Computed values

Calculations on ordered Zn0.5Hg0.5I2 in P-4m2 with LDA (VWN) yield a mean electron effective mass of 0.20 electron masses. With GGA-PBE, we obtain for GeSi5C6 in P3m1 a mean electron effective mass of 0.44 electron masses. With RPBE, we obtain for a sheet of WSSe (+3% uniaxial strain in its plane, at right angles to a shortest lattice vector, other dimensions held) a mean electron effective mass of 0.34 electron masses. Calculations on ordered GeHf0.5Ti0.5O3 in I4mm (pressurized to 6 GPa) with r²SCAN yield a mean electron effective mass of 0.43 electron masses. Calculations on ordered PbHf0.5Zr0.5O3 in P4/mmm with GGA-PBE (remark: doubtful) yield a mean electron effective mass of 0.27 electron masses. With MS2, we obtain for GaB3N3As in Pmm2 (remark: doubtful) a mean electron effective mass of 0.65 electron masses. Calculations on YScGa2O6 in P-3m1 ((10-10) biaxial strain, ε = +3%) with GGA-PBEsol yield a mean electron effective mass of 0.34 electron masses. Calculations on demicheleite-(Br) (BiSBr) in Pnma ((010) biaxial strain, ε∥ = +2%, ε⊥ = 0) with r²SCAN+D4 yield a mean electron effective mass of 0.43 electron masses. Calculations on HfZrGe2O8 in I-4m2 with RPBE+U yield a mean electron effective mass of 0.49 electron masses. With revPBE, we obtain for cubic PbTiO3 in Pm-3m (remark: doubtful) a mean electron effective mass of 0.72 electron masses. With LAK, we obtain for MgCd2SnO4 in Amm2 (+1% [010] uniaxial strain) a mean electron effective mass of 0.39 electron masses. Calculations on LaLuO3 in P3m1 with r²SCAN yield a mean electron effective mass of 1.13 electron masses. Calculations on PbGeO3 in Cmcm with PBE+D3 yield a mean electron effective mass of 0.61 electron masses. Calculations on Al3PAs2 in P3m1 ((11-20) biaxial strain, ε∥ = +1.5%, ε⊥ = 0) with GGA-PBE (remark: doubtful) yield a mean electron effective mass of 0.34 electron masses. Calculations on AlNbO4 in P-4m2 with GLLB-SC (remark: doubtful) yield a mean electron effective mass of 1.02 electron masses. With r²SCAN, we obtain for Rb2CsScF6 in I4/m (+2.4% biaxial strain in the (110) plane, other dimensions held) a mean electron effective mass of 0.53 electron masses. Calculations on sulvanite-type Cu3TaSe4 in P-43m (+1.6% [111] uniaxial strain) with r²SCAN yield a mean electron effective mass of 1.06 electron masses. With WC, we obtain for GaAl2P2N in Imm2 a mean electron effective mass of 0.21 electron masses. With AM05, we obtain for SrGa2TiO6 in R32 (on the lattice of SrAl2TiO6) a mean electron effective mass of 1.14 electron masses. With revPBE+D3(BJ), we obtain for GaPSe4 in I-4 (-2.4% biaxial strain in the (001) plane) (remark: doubtful: it relaxed to a cell whose proportions differ from the given one's by over 8%) a mean electron effective mass of 0.66 electron masses. With r²SCAN+rVV10, we obtain for SnZnO2 in P21/m a mean electron effective mass of 0.38 electron masses. With GGA-PBEsol, we obtain for ordered CuIn0.5Al0.5O2 in P-3m1 a mean electron effective mass of 0.53 electron masses. With PBE+D3(BJ), we obtain for WSeTe in P63mc (+1% [11-20] uniaxial strain) (remark: doubtful) a mean electron effective mass of 0.43 electron masses. Calculations on cubic LaAlO3 (+3.38% shear, axes [001] and [110]) with WC yield a mean electron effective mass of 0.52 electron masses.